Calculated properties

compound, symmetry, method, bulk modulus [GPa]
ZrCuCsS3, "Cmcm, No. 63", r²SCAN, 44